Simulation summary

formula  symmetry  system  theory  remark  result
non-crystalline SiO2 with 4.1 surface OH groups per square nanometer  -  reaction [C5H7O2]* + MoO2Cl2 → Cl* + [C5H7O2]MoO2Cl* at a full inhibitor layer of acetylacetone (enol) (bound by Hacac → C5H7O2* + H*; 0.7 per nm²), 1.45 nm² surface unit cell, gas-phase pressure of 10 Pa  transition-state theory on optB88-vdW//r2SCAN+rVV10  not checked against measurements; one patch of a glass that a learned potential made; the slab has a lower form; with estimated vibrations  log10 k_fwd (k_fwd in s⁻¹, adsorbed reactant) at 400 °C 1.0
amorphous In-Ga-Zn oxide (In:Ga:Zn = 5:1:6)  -  O atom (bonded to 2 In and 1 Zn; 3.28 Å from the defect) at an O vacancy (charge +2; the missing O was bonded to 1 In, 1 Ga and 2 Zn; nearest metals Zn at 2.0 Å, Ga at 2.1 Å, In at 2.3 Å, Zn at 2.8 Å and Zn at 3.0 Å)  HSE06 on r2SCAN geometries  such values missed their lab check; a learned potential made the glass  ¹⁷O quadrupole coupling constant (C_Q) 4.44 MHz
GaP  -  O at the P position, charge +1, atom: Ga with 1 O at 2.02 Å and 3 P at 2.36 to 2.40 Å, 2.0 Å from the defect  r2SCAN meta-GGA  -  QTAIM atomic charge of Ga in the ground state 1.00 e; change in Ga Bader charge relative to the perfect crystal 0.20 e
β-Ga2O3  C2/m, no. 12  W at the Ga position, charge +2, spin 1/2, on the Ga site with 6 O at a mean 2.00 Å, about Cs symmetry, nucleus: Ga with 4 O at 1.82 to 1.91 Å, 3.51 Å from the atom with the most spin, mean of 2 alike  DD-PBE0 on HSE06 geometries  the isotropic part lacks core polarization  ⁶⁹Ga isotropic hyperfine coupling 14.3 MHz; dipolar hyperfine coupling T(⁶⁹Ga) (A∥ = A_iso + 2T) 0.92 MHz
clean copper (111) surface  -  reaction [CH3S]* + Ru(EtCp)2 → EtCp* + [CH3S]Ru(EtCp)* (Ru(EtCp)2 = bis(ethylcyclopentadienyl)ruthenium) at a full inhibitor layer of methanethiol (bound by MeSH → CH3S* + ½ H2; 6.1 per nm²), 1.48 nm² surface unit cell, gas-phase pressure of 10 Pa  transition-state theory on r2SCAN+rVV10  not checked against measurements; a lower path may exist; from a constrained structure, not a true saddle; with estimated vibrations  log₁₀ of the Arrhenius prefactor for the surface reaction starting from the adsorbed state, in s⁻¹, at 250 °C 13.9; log10 k_fwd (k_fwd in s⁻¹, adsorbed reactant) at 250 °C -5.5
GaAs  F-43m, no. 216  biaxial tension, εxx = εyy, σzz = 0, z ⊥ (110)  RPBE  not checked against measurements  theoretical biaxial strength at the first true-stress peak 9.39 GPa; biaxial engineering strain at peak stress 16 %
InP  F-43m, no. 216  [100] tensile test under a steady hydrostatic tensile preload of 2 GPa, otherwise free to deform, stress and strain zeroed after preloading  r2SCAN meta-GGA  -  In-P bond length (most elongated bond of this type) under a tensile strain of 0% 2.584 angstrom; In-P bond length (most elongated bond of this type) under a tensile strain of 1% 2.588 angstrom; In-P bond length (most elongated bond of this type) under a tensile strain of 2.5% 2.593 angstrom; In-P bond length (most elongated bond of this type) under a tensile strain of 5% 2.603 angstrom; In-P bond length (most elongated bond of this type) under a tensile strain of 7.5% 2.614 angstrom; In-P bond length (most elongated bond of this type) under a tensile strain of 10% 2.627 angstrom
non-crystalline Al2O3 with 7.2 surface OH groups per square nanometer  -  reaction Ru(tmm)(CO)3 → Ru(tmm)(CO)2* + CO (Ru(tmm)(CO)3 = tricarbonyl(trimethylenemethane)ruthenium) at a full inhibitor layer of aniline (bound by aniline + OH* → C6H6N* + H2O; 4.5 per nm²), supercell area of 1.11 nm²  r2SCAN+rVV10  not checked against measurements; a surface atom is drawn up, over an unknown barrier; from a constrained structure, not a true saddle; one patch of a glass that a learned potential made; the slab has a lower form  transition-state energy relative to the separated reactants 6.09 eV; ΔE‡ (from the adsorbed state) 6.57 eV; increase in TS energy caused by the inhibitor, relative to the uninhibited surface, each at its best site 5.31 eV
amorphous InGaZnO4 of low density (4.75 g/cm³)  -  O atom (bonded to 3 Ga; 2.94 Å from the defect) at an O vacancy holding one H (charge +1; as H on metal; the missing O was bonded to 1 Ga and 2 Zn; nearest metals Ga at 1.8 Å, Zn at 2.1 Å, Zn at 2.8 Å, In at 3.1 Å and Ga at 3.7 Å)  HSE06 on r2SCAN geometries  such values missed their lab check; a learned potential made the glass  ¹⁷O quadrupole coupling constant (C_Q) 5.48 MHz
PbTaSe2  P-6m2, no. 187  r2SCAN-relaxed structure  GGA-PBEsol  the lattice has imaginary phonons at 295 K in one or more functionals  ⟨vF⟩ 7.25 ×10⁵ m/s
WC-type TaN  -  -  RPBE + Boltzmann transport  the same calculation in r2SCAN missed its lab check  electrical resistivity due to phonon scattering at 295 K, current along a 28.5 micro-ohm cm; ρc(295 K), phonon-limited 43.2 micro-ohm cm; direction-averaged phonon-limited resistivity at 295 K 32.1 micro-ohm cm
amorphous HfO2 with 6.7 OH per nm²  -  AsH3 adsorbed, 1.19 nm² cell  ωB97M-V//r2SCAN+rVV10  not checked against measurements; one patch of a glass that a learned potential made  adsorption energy for molecular (undissociated) adsorption, negative if favourable -0.59 eV
amorphous InGaO_x (In/Ga = 3/1)  -  H atom (of a hydroxyl; nearest O at 0.980 and 2.12 Å; its O has Ga at 1.93 Å (which has 4 O), In at 2.23 Å (6 O)) at interstitial H (charge +1; as a hydroxyl; nearest metals Ga at 2.5 Å, In at 2.7 Å, Ga at 2.9 Å, Ga at 3.2 Å and In at 3.2 Å)  HSE06 on r2SCAN geometries  such values missed their lab check, which had only other elements; a learned potential made the glass  quadrupolar coupling C_Q(²H) 0.253 MHz; asymmetry parameter of the nuclear quadrupole interaction 0.05
Zn in place of one Mo atom 0.7 Å below the Mo(111) surface  -  -  r2SCAN+rVV10 on rescaled rev-vdW-DF2 geometries  the same calculation in rev-vdW-DF2 missed its lab check on pure metals  substitution energy of Zn for Mo relative to bulk Zn and bulk Mo -0.14 eV; energy change on moving the impurity to this site from an equivalent site 5.2 Å below the surface -1.10 eV
Ru  P6_3/mmc, no. 194  free-standing (11-20) slab, 1.35 nm thick,, 10 atomic layers thick, [0001] transport direction, T = 300 K  r2SCAN meta-GGA  not checked against measurements; magnetic here, unlike the bulk, perhaps spuriously; functionals differ widely on its moments  G_ball/W (ΔEF = -0.2 eV) 18.0 G₀/nm; G_ball/W (ΔEF = -0.1 eV) 17.5 G₀/nm; G_ball/W (ΔEF = +0.1 eV) 18.8 G₀/nm; G_ball/W (ΔEF = +0.2 eV) 19.6 G₀/nm
H_i defect in amorphous In-Ga-Zn oxide, cation ratio In:Ga:Zn = 2:3:1  -  mean over O sites whose first shell is 1 In + 3 Ga  r2SCAN meta-GGA  a learned potential made the glass; not checked against measurements  site energy relative to the O-site mean in charge state +1 0.30 eV
SiClN(CH3)2(ads) on NiSi(111) with Ni/Si termination  -  -  rev-vdW-DF2  this method missed its lab check; the surface itself rearranges  formation energy relative to CH4(g), NH3(g), SiH4(g), HCl(g) and H2(g) -0.95 eV
β-Si3N4  -  P at the Si position adjacent to C at the Si position, charge -3, C1 symmetry, local vibrational mode: the highest of 5 found about its light atoms, mainly a stretch of N-P  PBEsol at r2SCAN's lattice  the defect has a further local mode, which wasn't calculated; further local modes may be missing  harmonic wavenumber ν̃ 1365 cm^-1
otherwise H-covered Si(001)-2×1 with rebonded SB steps  -  reaction NH3(g) → NH2* + H* (dissociative adsorption) at two neighbouring rebonded atoms at a step's foot (bare Si and bare Si), 4.73 nm² cell  r2SCAN+rVV10  not checked against measurements  E_ads before reaction (negative = bound) -1.32 eV; reaction energy relative to the separated reactants -2.55 eV
adsorbate-free Co(0001)  -  C atom (in C6H15NSi; bonded to 3 H and C; one of 4 alike) of reacted SiH3(NiPr2) (split into C6H15NSi (on Co) and 2 × H (on Co)), adsorption density 1.19 nm⁻²  RPBE ΔSCF on r2SCAN+rVV10 geometries  not checked against measurements; other products may be lower; the hole is probably overscreened in this small cell; a charge-transfer final state, so the main line may lie higher  binding-energy shift ΔEB of the C 1s level from that of C bound to 3 H and one C in gaseous SiH3(NiPr2) after addition of the adsorbate-free surface's work function φ -0.16 eV
amorphous mixed oxide of indium, gallium and zinc in the atomic proportions 3:2:1  -  Zn atom (bonded to 4 O; 3.81 Å from the defect) at an O vacancy holding two H (charge 0; as two H on metals; the missing O was bonded to 2 In and 1 Zn; nearest metals In at 2.0 Å, Zn at 2.3 Å, In at 2.4 Å, Ga at 2.8 Å and Ga at 3.4 Å)  LAK on r2SCAN geometries  such values missed their lab check; a learned potential made the glass  ⁶⁷Zn C_Q 33.9 MHz
gas-phase dissociative electron attachment e⁻ + AlH2(NMe3) → AlH2⁻ + NMe3  -  -  CCSD(T)//ωB97X-D3(BJ)  not checked against measurements  0 K thermochemical limit for the reaction 0.13 eV
amorphous mixed oxide of indium, gallium and zinc in the atomic proportions 5:1:3  -  Zn atom (neighbours O at 1.91, 1.98, 1.98 and 1.99 Å; nearest metal In at 2.86 Å), undefected host, quenched structure no. 1  HSE06 ΔSCF on r2SCAN geometries  not checked against measurements; a learned potential made the glass  XPS chemical shift ΔEb of the Zn 2p level relative to its mean in the defect-free film -0.42 eV
HF adsorbed on Ir(111)  -  -  RPBE//rev-vdW-DF2  the same calculation in rev-vdW-DF2 missed its lab check  adsorption energy E_ads (negative = bound) -0.03 eV
the gas-phase dissociation RuOBr3 → RuOBr2 + Br  -  -  PBE0-D3(BJ)//ωB97X-D3(BJ)  not checked against measurements; a ground state's spin is unsure  bond dissociation energy D_0 2.01 eV
nitrogen-on-oxygen substitutional defect in amorphous indium-gallium-zinc oxide (In:Ga:Zn molar ratio of 1:1:4)  -  threefold O site in the pristine host, with Ga at 1.82 Å and Zn at 1.90 and 1.94 Å  r2SCAN meta-GGA  a learned potential made the glass; not checked against measurements, and a related check on crystals missed; a single hole may be bound too weakly; one site in one model  defect correlation energy U_eff 0.63 eV
Si3N4 on the polar faces of Al0.25Ga0.75N  -  N atom (bonded to 2 Al at 1.84 to 1.90 Å and 2 Ga at 1.95 to 2.00 Å; 1.8 Å from the defect's centre; 1.3 Å into the Al0.25Ga0.75N from the interface at the metal face (0001) of Al0.25Ga0.75N) at an Al dangling bond (backed by three N) (charge +1; 1.2 Å into the Al0.25Ga0.75N from the interface at the metal face (0001) of Al0.25Ga0.75N) in a stack  HSE06 hybrid DFT  one small model of the interface  ground-state intrinsic atomic orbital (IAO) charge on the nitrogen atom -0.98 e
aqueous half-reaction [Ni(OH)3(H2O)3] + e⁻ ⇌ [Ni(OH)3(H2O)3]⁻  -  -  r2SCAN-D4/SMD//B3LYP-D4 with 12 explicit outer waters  the method's mean absolute error on like measurements is 0.30 V  standard reduction potential on the SHE scale 0.83 V
gas-phase dissociation Mo(MeCp)(CO)⁺ → Mo(MeCp)⁺ + CO  -  -  ωB97M-V//ωB97X-D3(BJ)  not checked against measurements; far from the other functionals  fragmentation energy at 0 K 1.47 eV
B segregated to the Σ3 (111)[1-10] symmetric tilt GB in body-centred cubic W  -  interstitial site, solute coverage 1.44 atoms/nm²  r2SCAN + Landauer transport  this method missed its lab check on pure metals' clean boundaries; may not be converged  additional specific resistance due to the solute -0.070 fΩ m²; resistance–area product (RA) 1.40 fΩ m²; R̄ 54.2 %; ballistic Landauer conductance per unit area 0.3872 ×10¹⁵ S/m²
Sr/Si co-substituted wurtzite AlN with cation-site fractions of 8.33% Sr and 8.33% Si  -  no applied stress, one SQS realization with cell contents Al40Sr4Si4N48  HSE06 hybrid DFT  this method missed its lab check  calculated band gap (counting any defect levels) 4.13 eV
zinc-blende Si0.5Ge0.5  -  vacancy on the Si sublattice, chemically ordered alloy, most stable configuration at every charge state  r2SCAN meta-GGA  the spin is unsure; not checked against measurements  lowest principal elastic dipole moment at charge -1 and EF = Ev (positive sign: defect expands the lattice) -6.7 eV; second-largest principal value of the elastic dipole tensor Pij at q = -1 with the Fermi level at the valence band edge (positive sign for expansion) -6.7 eV; largest principal elastic dipole component, q = -1, Fermi level referenced to and set at the VBM (positive sign for lattice dilation) -5.2 eV